(1 1 0) cubic Ga$_7$Pd$_3$ surface (Im$\bar{3}$m, no. 229), Pd termination above Ga by r2SCAN → work function Φ 4.35 eV
(10$\bar{1}$1) rhombohedral PtRh$_3$Y$_2$ surface (R$\bar{3}$m, no. 166), a half-occupied layer of Y termination above Rh$_2$Pt by r2SCAN → work function Φ 2.92 eV
GdNiSb2 (P4/nmm), (001) surface, ending in Gd over Sb by r2SCAN → work function Φ 2.67 eV
(11$\bar{2}$1) hexagonal PdCrP surface (P$\bar{6}$2m, no. 189), P termination above Pd by r2SCAN → work function Φ 4.76 eV
(0 0 1) orthorhombic Fe$_4$YSi surface (Cmmm, no. 65), Fe$_2$Si termination above YFe$_2$ by r2SCAN → work function Φ 4.38 eV
(0001) hexagonal SnZnNd surface (P6$_3$/mmc, no. 194), Zn termination above Sn by r2SCAN → work function Φ 4.70 eV
(0 0 1) monoclinic Y$_6$S$_5$ surface (C2/m, no. 12), 3 Y termination above 3 S by r2SCAN → work function Φ 3.82 eV
Sc2Cu2Zn3 (C2/m), (001) surface, ending in Sc over Cu by r2SCAN → work function Φ 3.31 eV
(1 0 0) tetragonal CuZr$_2$Sb$_3$ surface (P$\bar{4}$m2, no. 115), ZrCuSb termination above ZrSb$_2$ by r2SCAN → work function Φ 4.21 eV
Zr6MnGe2 (P-62m), (0001) surface, ending in Zr3Ge2 over Zr3Mn by r2SCAN → work function Φ 3.49 eV
D03 Ta3W (Fm-3m), (111) surface, ending in Ta over W by r2SCAN → work function Φ 3.83 eV
(0 0 1) tetragonal MgScY$_2$O surface (P4/mmm, no. 123), Y$_2$O termination above ScMg by r2SCAN → work function Φ 3.00 eV
BaCuN (C2/c), (100) surface, ending in Cu over Ba by r2SCAN → work function Φ 3.46 eV
(1 1 0) orthorhombic AlGa$_2$Ti$_3$ surface (Cmmm, no. 65), Al termination above Ti by r2SCAN → work function Φ 4.20 eV
Pr₃RuI₃(100) (P2₁/m), I-terminated, with I and Pr beneath by r²SCAN+rVV10 → work function Φ 3.49 eV
(1 0 0) CuAl2-type diiron boride surface, B termination above Fe by r2SCAN → work function Φ 5.12 eV [experiment: Fe2B (I4/mcm): work function = 3.3 eV]
(1 1 0) cubic Zr$_3$MgN surface (Pm$\bar{3}$m, no. 221), 2 Zr termination above MgZrN by r2SCAN → work function Φ 3.07 eV
(10$\bar{1}$1) rhombohedral Fe$_2$Gd$_5$B$_6$ surface (R$\bar{3}$m, no. 166), a half-occupied layer of B termination above Gd, Gd, 2 B and Fe by r2SCAN → work function Φ 2.71 eV
(0 0 1) monoclinic Pd$_7$Tb$_3$P$_4$ surface (C2/m, no. 12), Pd termination above Pd and Tb by r2SCAN → work function Φ 3.85 eV
(1 1 0) orthorhombic AuTh surface (Cmcm, no. 63), Au termination above Th by r2SCAN → work function Φ 3.60 eV
(0 1 0) orthorhombic Pd$_3$Sr$_2$P$_3$ surface (Immm, no. 71), Pd3Sr2P3 termination above Pd3Sr2P3 by r2SCAN → work function Φ 3.70 eV
(0001) hexagonal V$_2$CAs surface (P6$_3$/mmc, no. 194), As termination above V by r2SCAN → work function Φ 5.53 eV
(01$\bar{1}$2) rhombohedral AlFe$_3$C surface (R$\bar{3}$m, no. 166), 2 Fe termination above FeAlC by r2SCAN → work function Φ 4.16 eV
(10$\bar{1}$1) hexagonal Bi$_5$TiLa$_3$ surface (P6$_3$/mcm, no. 193), a half-occupied layer of TiBi$_2$ termination above La by r²SCAN+rVV10 → work function Φ 3.91 eV
(1 1 0) orthorhombic IrCa$_2$O$_4$ surface (Cmmm, no. 65), a half-occupied layer of Ca termination above O by r2SCAN → work function Φ 1.15 eV
(0001) chromium germanium carbide MAX phase surface, Ge termination above Cr by r2SCAN → work function Φ 5.36 eV
(1 1 1) tetragonal In$_2$Rh surface (P4/mmm, no. 123), In2Rh termination above In2Rh by r2SCAN → work function Φ 4.44 eV
(10$\bar{1}$1) rhombohedral Hf$_8$C$_4$N surface (R$\bar{3}$m, no. 166), 2 C termination above 4 Hf by r2SCAN → work function Φ 5.34 eV
(2 0 $\bar{1}$) monoclinic trinickel tetraselenide surface, Se termination above Ni by r2SCAN → work function Φ 5.56 eV
YCrB4 (Pbam), (100) surface, ending in B (out of YCrB2) over B, YCrB (out of YCrB2) and B by r2SCAN → work function Φ 4.38 eV
(1 1 0) cubic RhNi$_4$Nb surface (F$\bar{4}$3m, no. 216), a half-occupied layer of Ni termination above NbNi$_2$Rh by r2SCAN → work function Φ 4.38 eV
Hf3InB (Pm-3m), (111) surface, ending in B over Hf3In by r2SCAN → work function Φ 5.20 eV